First-principles data

GGA-PBE predicts that a neutral As vacancy (site 1 of 6) in GaAlAs2 (P3m1) (48-atom cell, from the pure elements) (remark: doubtful: it includes the strain energy of another functional's geometry) has a formation energy of 3.42 eV.

LDA predicts that rutile HfO2 has a computed widest gap near the Fermi level of 3.866 eV and a computed gap between filled and empty levels of 3.866 eV. Experiment gives HfO2 (phase not stated) a band gap of 6.0 eV.

PBE+D3(BJ) gives monoclinic Bi3Sb3Se2STe6 (Cm) a volume of 30.3 Å³/atom.

GGA-PBEsol gives a sheet of TiSnS2Se2 a density of states within about 0.4 eV of the Fermi level of 0.251 states/eV per atom.

PET-OMAD-S+D3(BJ) (machine-learned potential) gives beta-Ge3N4 (0001) (4.7 Å thick film) a surface energy of 2.45 J/m2.

HSE06@PBE predicts that rhombohedral SnMgSTe (11-20) (R3m) (18.3 Å thick film) has an electron affinity of 3.45 eV.

LDA predicts that orthorhombic Mo2WTa2 (Fmmm) has a density of states within about 0.2 eV of the Fermi level of 0.541 states/eV per atom.

GGA-PBEsol gives orthorhombic Cu5Mg3 (0 1 0) (Amm2) (17.9 Å thick film) (remark: doubtful: the k-mesh, or the interpolation on it, may be too coarse) a density of states within about 0.2 eV of the Fermi level of 0.347 states/eV per atom.